Calculated properties

PET-OMAD-S (machine-learned potential) gives rhombohedral Mg$_{2}$Pb$_{3}$ in R$\bar{3}$m ([0001], [11$\bar{2}$0] shear strain component = +2.4%) an elastic strain energy of 0.045 meV per atom and a shear stress of 0.033 GPa.

mBEEF gives rutile SnO2 in P42/mnm (+3.6% uniaxial strain along [001], other dimensions held) an elastic strain energy of 17.70 meV per atom and a uniaxial normal stress (compression negative) of 14.30 GPa.

r2SCAN gives orthorhombic Cs$_{2}$KNaOI$_{2}$ in Immm (+2.4% biaxial strain in (001), no Poisson relaxation) an elastic strain energy of 5.470 meV per atom and an avg. in-plane stress (+ = tension) of 0.894 GPa.

r2SCAN predicts that Ge2SiC in Pmm2 (-1.5% biaxial strain in the (001) plane) (remark: doubtful: the k-mesh, or the interpolation on it, may be too coarse) has an elastic strain energy of 4.848 meV per atom and an avg. in-plane stress (+ = tension) of -3.171 GPa.

BEEF-vdW gives rhombohedral barium titanate (-0.8% isotropic strain within the (11$\bar{2}$0) plane) an elastic strain energy of 1.400 meV per atom and an avg. in-plane stress (+ = tension) of -1.759 GPa.

PBEsol predicts that orthorhombic Mg$_{3}$HgS$_{4}$ in Cmmm ([100], [010] shear strain component = +5.4%) has an elastic strain energy of 6.984 meV per atom and a shear stress of 2.262 GPa.

r2SCAN predicts that monoclinic Ba$_{6}$Se$_{3}$TeS$_{2}$ in C2/m (-2% isotropic strain within the (001) plane) has an elastic strain energy of 7.586 meV per atom and an avg. in-plane stress (+ = tension) of -1.703 GPa.

r2SCAN gives In2P2S2Te5Se in P1 (+1% uniaxial strain along [010]) an elastic strain energy of 0.267 meV per atom and a uniaxial normal stress (compression negative) of 0.259 GPa.

PET-OMat-S (machine-learned potential) gives cubic V$_{2}$MoCr in F$\bar{4}$3m (-1.5% isotropic strain within the (001) plane) an elastic strain energy of 6.649 meV per atom and an avg. in-plane stress (+ = tension) of -5.401 GPa.

PBEsol gives trigonal CdHgS$_{2}$ in P3m1 (+2.4% biaxial strain in (0001), no Poisson relaxation) an elastic strain energy of 11.13 meV per atom and an avg. in-plane stress (+ = tension) of 2.992 GPa.

bond-order (force field) predicts that zinc-blende cadmium telluride (-0.8% [110] uniaxial strain) has an elastic strain energy of 0.297 meV per atom and a uniaxial normal stress (compression negative) of -0.348 GPa.

r2SCAN predicts that monoclinic MgZnHgO$_{3}$ in P2/m (-1% [001] uniaxial strain) has an elastic strain energy of 0.206 meV per atom and a uniaxial normal stress (compression negative) of -0.558 GPa.

PET-MAD-S 1.6 (machine-learned potential) predicts that hexagonal ScZrN in P$\bar{6}$m2 (+0.75% isotropic strain within the (11$\bar{2}$0) plane) has an elastic strain energy of 1.284 meV per atom and an avg. in-plane stress (+ = tension) of 1.801 GPa.

MACE-MPA-0 (machine-learned potential) predicts that TiPtHg in P4/nmm (+1.2% shear strain between [100] and [001]) has an elastic strain energy of 0.330 meV per atom and a shear stress of 0.482 GPa.

PET-OMAD-S (machine-learned potential) gives monoclinic GaAl$_{3}$N$_{4}$ in Cm (-1% isotropic strain within the (001) plane) an elastic strain energy of 2.458 meV per atom and an avg. in-plane stress (+ = tension) of -3.743 GPa.

vdW-DF2 gives ZnGa4P4S in R3m (+0.5% biaxial strain in the (11-20) plane) an elastic strain energy of 0.393 meV per atom and an avg. in-plane stress (+ = tension) of 0.672 GPa.

PET-OMat-S (machine-learned potential) predicts that chalcopyrite silver gallium sulfide (+3% biaxial strain in (110), no Poisson relaxation) has an elastic strain energy of 15.82 meV per atom and an avg. in-plane stress (+ = tension) of 3.555 GPa.

r²SCAN+D3(BJ)-ATM predicts that In3GaSe2S2 in R3m (-1% biaxial strain in the (0001) plane) has an elastic strain energy of 1.704 meV per atom and an avg. in-plane stress (+ = tension) of -1.043 GPa.

GFN1-xTB (tight binding) gives beta-tungsten (+1.5% isotropic strain within the (001) plane) an elastic strain energy of 16.05 meV per atom and an avg. in-plane stress (+ = tension) of 9.176 GPa.

r²SCAN+D4 gives MgBe2SeS2 in Cc (+1.2% uniaxial strain along [001]) an elastic strain energy of 0.808 meV per atom and a uniaxial normal stress (compression negative) of 1.256 GPa.

r2SCAN gives B4 zinc oxide ([1$\bar{1}$00], [11$\bar{2}$0] shear strain component = +5.4%) an elastic strain energy of 4.515 meV per atom and a shear stress of 2.297 GPa.

BEEF-vdW predicts that CsK2Sb in Fm-3m (-3% biaxial strain in the (001) plane) has an elastic strain energy of 4.977 meV per atom and an avg. in-plane stress (+ = tension) of -0.616 GPa.

PET-OMAD-S (machine-learned potential) gives trigonal silicon carbide in P3m1 (-1.5% isotropic strain within the (11$\bar{2}$0) plane) an elastic strain energy of 7.811 meV per atom and an avg. in-plane stress (+ = tension) of -8.230 GPa.

PBEsol gives tetragonal aluminum phosphide in P4$_{2}$/mnm (-3% isotropic strain within the (100) plane) an elastic strain energy of 10.91 meV per atom and an avg. in-plane stress (+ = tension) of -2.623 GPa.